First-principles data

zb-AlN:Mg,Zr with Mg on 8.33% and Zr on 8.33% of cation sites, zero external stress, random alloy modelled by one Al40Mg4Zr4N48 SQS; PBEsol (remark: not checked against measurements); energy above the wurtzite phase 51.9 meV per formula unit
tetragonal (P42/nmc) phase of HfO2 doped with Ba on 3.12% of cation sites, with 1.56% of the O sites vacant for charge compensation, zero external stress, random alloy modelled by one Hf31BaO63 SQS; HSE06 (remark: not checked against measurements; the tetragonal cell is distorted, and is tetragonal only on average); ε∞ (mean) 4.43